{"compound": "TiO2 (110) (P4_2/mnm) on tetragonal GeO2 (110), coincidence cell 2", "method": "r2SCAN+rVV10", "work of separation [J m⁻²]": 2.42, "shortest nearest-neighbour distance across the interface [angstrom]": 1.90, "interfacial dipole energy [eV]": -1.11}
{"compound": "AlN/GaN heterojunction, strained to AlN (0001)", "method": "HSE06 + spin-orbit coupling", "conduction band discontinuity ΔE_c (positive if higher in GaN) [eV]": -1.42, "calculated energy gap of AlN [eV]": 5.64, "calculated energy gap of GaN [eV]": 3.32, "experimental value": "the interface of AlN with GaN: conduction band offset 1.45 eV (in size, (0001) face, AlN on GaN(0001), photoemission)"}
{"compound": "fcc Ag (100) on rhombohedral GaF3 (11-20), coincidence cell 3", "method": "r2SCAN+rVV10", "remark": "this method failed a lab check: work of separation", "work of separation [J m⁻²]": 0.423}
{"compound": "trirutile MgSb2O6 (101) on monoclinic InTaO4 (010)", "method": "r2SCAN+rVV10", "shortest nearest-neighbour distance across the interface [angstrom]": 2.00, "interfacial dipole energy [eV]": -0.419}
{"compound": "In0.3125Ga0.6875P/ZnSe heterojunction, strained to Ge (110)", "method": "HSE06 + spin-orbit coupling", "valence band discontinuity ΔE_v (positive if higher in In0.3125Ga0.6875P) [eV]": 0.501, "calculated energy gap of In0.3125Ga0.6875P [eV]": 1.93, "calculated energy gap of ZnSe [eV]": 2.32}
{"compound": "orthorhombic LaRh (010) on rock-salt LiF (100)", "method": "r2SCAN+rVV10", "remark": "this method failed a lab check: work of separation", "work of separation [J m⁻²]": 0.390}
{"compound": "Co2ZrAl", "space_group": "Fm-3m", "method": "r²SCAN", "largest local moment [μ_B]": 1.26, "volume magnetization μ_0M [T]": 0.00, "unsigned degree of spin polarisation at E_F [%]": 0.00, "energy by which FM order is favored over the best competing order [meV per magnetic atom]": -52, "experimental value": "saturation moment per atom 0.152 μB (at 4.2 or 5 K)"}
{"compound": "Nb8CoSi3", "space_group": "P4/mcc, No. 124", "method": "r²SCAN", "magnetic moment [μB/atom]": 0.00}